DFT results

Ca2Ga5Ge (Cmcm) by r²SCAN → mean atoms-in-molecules (AIM) charge on Ca 1.38 e, mean atoms-in-molecules (AIM) charge on Ga -0.33 e, mean atoms-in-molecules (AIM) charge on Ge -1.12 e